Within r2SCAN ΔSCF on r2SCAN+rVV10 geometries, a C atom (bonded to 3 H and C; one of 3 alike) of intact adsorbed AlEt3 on dimerized Si(100) (2×1) with a monolayer of F, one on each dimer atom (surface concentration Γ = 0.85 nm⁻²) (remark: its lab check passed, but had no case like this; at best metastable, as a reacted form is lower) is found to have a C 1s core-level binding energy (CLBE, from the surface's pre-adsorption vacuum level, aligned to one measured peak) of 289.38 eV.
Within PBEsol ΔSCF on r2SCAN+rVV10 geometries, a C atom (in a molecule with no bond to the surface; bonded to 2 O and C) of intact adsorbed tBuCOOH on surface-hydroxylated (0001) α-Al2O3 (areal density of bridging OH = 15.3 nm⁻²) (surface concentration Γ = 0.73 nm⁻²) (remark: less sure, as electrons probably drifted into a level that the hole pulls down) is found to have a C 1s core-level binding energy (CLBE, from the surface's pre-adsorption vacuum level, aligned to one measured peak) of 292.97 eV.
Within PBEsol ΔSCF on r2SCAN+rVV10 geometries, a C atom (bonded to H and 2 C, and to Si of the surface) of intact adsorbed hexafluoroacetylacetone (enol) on pristine β-Si3N4(0001) (surface concentration Γ = 0.67 nm⁻²) (remark: its lab check passed, but had no case like this; the surface is metastable, as it has a lower form; at best metastable, as a reacted form is lower) is found to have a C 1s core-level binding energy (CLBE, from the surface's pre-adsorption vacuum level, aligned to one measured peak) of 290.88 eV.
A C atom (bonded to 2 H, C and Si) of intact adsorbed (3-aminopropyl)triethoxysilane on amorphous SiO2 bearing 4.1 fluorine atoms per square nanometer (surface concentration Γ = 0.69 nm⁻²) was studied in PBEsol ΔSCF on r2SCAN+rVV10 geometries (remark: its lab check passed, but had no case like this; one small patch, and a learned potential made the glass; the surface is metastable, as it has a lower form), where its C 1s core-level binding energy (CLBE, from the surface's pre-adsorption vacuum level, aligned to one measured peak) equals 289.90 eV.
A C atom (in C12H10Co2O6; bonded to O and Co; one of 3 alike) of reacted dicobalt hexacarbonyl tert-butylacetylene (rearranged) on pristine AlN(10-10) (surface concentration Γ = 0.59 nm⁻²) was studied in PBEsol ΔSCF on r2SCAN+rVV10 geometries (remark: its lab check passed, but had no case like this; other products may be lower; less sure, as electrons probably drifted into a level that the hole pulls down), where its C 1s core-level binding energy (CLBE, from the surface's pre-adsorption vacuum level, aligned to one measured peak) equals 292.22 eV.
A C atom (bonded to O and Co; C-O 1.14 Å, C-Co 1.73 Å) of intact adsorbed CoCp(CO)2 on fluorinated (-111) surface of monoclinic HfO2 with 18.3 F atoms per nm² (surface concentration Γ = 0.76 nm⁻²) was studied in PBEsol ΔSCF on r2SCAN+rVV10 geometries (remark: its lab check passed, but had no case like this; the surface is metastable, as it has a lower form; a bond of the surface opens), where its C 1s core-level binding energy (CLBE, from the surface's pre-adsorption vacuum level, aligned to one measured peak) equals 293.20 eV.
Within PBEsol ΔSCF on r2SCAN+rVV10 geometries, a C atom (bonded to O and 3 C; one of 4 alike) of intact adsorbed Hf(OtBu)4 on Ru(0001)-p(2×2)-O (θ = 1/4, hcp sites) (surface concentration Γ = 0.57 nm⁻²) (remark: its lab check passed, but had no case like this; a bond of the surface opens) is found to have a binding energy of the C 1s photoemission line (zero at the Fermi level, calibrated using one measured line) of 286.23 eV.
A C atom (in C11H10Co2O5; bonded to 2 C and 2 Co) of the adsorbed product of the step CCTBA → CO* + C11H10Co2O5* (CCTBA dissociates at its Co-C bond) on bare Cu(111) surface (surface concentration Γ = 1.14 nm⁻²) was studied in RPBE ΔSCF on r2SCAN+rVV10 geometries (remark: its lab check passed, but had no case like this; the product may have lower forms), where its binding energy of the C 1s photoemission line (zero at the Fermi level, calibrated using one measured line) equals 283.94 eV.
Within r2SCAN ΔSCF on r2SCAN+rVV10 geometries, a surface C atom (bonded to 3 C, and to Zn of the adsorbate; level with the adsorbate-free surface's top heavy atom) beside the adsorbed product of the step C-H* + ZnEt2 → C-ZnEt* + C2H6 on diamond (111) capped by a monolayer of H, one on each top C (surface concentration Γ = 1.14 nm⁻²) (remark: its lab check passed, but had no case like this; the product may have lower forms) is found to have a C 1s core-level binding energy (CLBE, from the surface's pre-adsorption vacuum level, aligned to one measured peak) of 287.32 eV, a C 1s core-level shift with respect to the substrate line of -0.88 eV, an initial-state component of the C 1s binding energy shift with respect to the substrate line of -0.65 eV and a screening component of the substrate-referenced carbon 1s binding-energy shift of -0.23 eV.
Within HSE06 ΔSCF on r2SCAN+rVV10 geometries, a C atom (in C2H6Ga; bonded to 3 H and Ga; one of 2 alike) of the adsorbed product of the step O-H* + GaMe3 → O-GaMe2* + CH4 on hydroxylated (-111) surface of monoclinic ZrO2 (2.3 terminal OH/nm², 2.3 bridging OH/nm², 2.3 H2O/nm²) (surface concentration Γ = 0.75 nm⁻²) (remark: its lab check passed, but had no case like this; the product may have lower forms) is found to have a C 1s core-level binding energy (CLBE, from the surface's pre-adsorption vacuum level, aligned to one measured peak) of 288.29 eV.
Within r2SCAN ΔSCF on r2SCAN+rVV10 geometries, a C atom (bonded to 2 H and 2 C; C-C 1.52 Å) of intact adsorbed BuNH2 on bare W(110) surface (surface concentration Γ = 0.88 nm⁻²) (remark: its lab check passed, but had no case like this) is found to have a binding energy of the C 1s photoemission line (zero at the Fermi level, calibrated using one measured line) of 285.04 eV.